DFT results

the gas-phase ligand exchange Pt(CH3)3Cp + AlH3 → PtH(CH3)2Cp + AlH2(CH3) was studied in r²SCAN-D4//ωB97X-D3(BJ) (remark: not checked against measurements), where its 298 K enthalpy of the transition structure for elementary step 2 of 2 on the singlet PES relative to infinitely separated reactants equals -43.3 kJ/mol. Within ωB97M-V//ωB97X-D3(BJ), gas-phase ligand exchange between TaCl₅ and Al(N(CH₃)₂)3 to form Ta(N(CH₃)₂)Cl₄ and Al(N(CH₃)₂)2Cl (remark: not checked against measurements; a lower saddle may exist) is found to have a 298 K enthalpy of the transition structure for elementary step 2 of 2 on the singlet PES relative to infinitely separated reactants of -78.9 kJ/mol. the gas-phase ligand exchange NiCp2 + AlCl3 → NiCpCl + AlCpCl2 was studied in r²SCAN-D4//ωB97X-D3(BJ) (remark: not checked against measurements), where its relative enthalpy of the triplet transition state for step 1 of 2 at 298 K (separated reactants = 0) equals -30.9 kJ/mol. Within r²SCAN-D4//ωB97X-D3(BJ), the exchange reaction NbBr₅(g) + AlH₃(g) → NbHBr₄(g) + AlH₂Br(g) (remark: not checked against measurements) is found to have a 298 K enthalpy of the transition structure for elementary step 2 of 2 on the singlet PES relative to infinitely separated reactants of -103.9 kJ/mol. the gas-phase ligand exchange Ir(acac)(CO)2 + Al(CH3)2Cl → IrCl(CO)2 + Al(acac)(CH3)2 (acac: acetylacetonate) was studied in PW6B95-D3(BJ)//ωB97X-D3(BJ) (remark: not checked against measurements), where its 298 K enthalpy of the transition structure for elementary step 2 of 2 on the singlet PES relative to infinitely separated reactants equals -84.4 kJ/mol. the gas-phase ligand exchange Ru(EtCp)2 + AlH3 → RuH(EtCp) + AlH2(EtCp) was studied in ωB97M-V//ωB97X-D3(BJ) (remark: not checked against measurements), where its 298 K enthalpy of the transition structure for elementary step 1 of 2 on the singlet PES relative to infinitely separated reactants equals 66.4 kJ/mol.